monoclinic ZrMo3Te8 [Pm], Fe_Mo center (site 2 of 3), sublattice concentration 1/6
functional: rVV10
density of states within about 0.4 eV of the Fermi energy: 0.626 states/eV per atom
spin polarisation of the electronic states near the Fermi level: -2.22 %
net spin magnetisation per cell: 1.31 μB
highest spin magnetic moment among all atomic sites: 1.609 μB

tetragonal CoZnO2 [P-4m2], Co_Zn[0] center, supercell of 32 atoms
functional: DFT-PBEsol
density of states within about 0.4 eV of the Fermi energy: 0.361 states/eV per atom
spin polarisation of the electronic states near the Fermi level: -12.38 %
net spin magnetisation per cell: 2.971 μB
highest spin magnetic moment among all atomic sites: 2.095 μB

cubic TbLaCo4 [F-43m]
functional: DFT-r2SCAN
density of states within about 0.4 eV of the Fermi energy: 1.375 states/eV per atom
spin polarisation of the electronic states near the Fermi level: -69.98 %
highest spin magnetic moment among all atomic sites: 5.862 μB

tetragonal PdCoSi4 [P4/mmm], Au_Pd center, sublattice concentration 1/4
functional: LDA (VWN)
density of states within about 0.4 eV of the Fermi energy: 0.241 states/eV per atom